According to r2SCAN, Ti3Mo2Os3 (R3m) has a crystal density of 12.64 g/cc, a cohesive energy of 6.74 eV atom⁻¹ and a N(E_F) of 0.233 per eV per atom.
According to r2SCAN, Fe2NiBe4Si2 (I4/mmm) has a crystal density of 5.19 g/cc, an E_hull (compound itself excluded from the hull) of 98 meV atom⁻¹, a cohesive energy of 4.48 eV atom⁻¹ and a N(E_F) of 0.27 per eV per atom.